monoclinic Hf3Se4Te2 (space group C2/m, #12) was studied in r2SCAN+D3(BJ), where its volume per atom equals 27 Å³/atom.

Within PET-OMat-S (machine-learned potential), neutral Pd on the Ni site (Pd(Ni)) in tetragonal WPdNi2Ge2 (space group P4mm, #99) (24-atom host supercell, chemical potentials taken from the elemental phases) is found to have an E_f of 0.3 eV.